| compound | system | theory | remark | change in harmonic vibrational wavenumber on ¹⁵N labelling of a neighbouring ¹⁴N atom [cm⁻¹] |
|---|---|---|---|---|
| GaN | Mn_Ga-Be_Ga complex, charge +1, Cs symmetry, local vibrational mode: the 3rd highest of 3 found about its light atoms, in a phonon gap | DFT (r2SCAN) | its lab check passed, but had no case like this | -6.1 |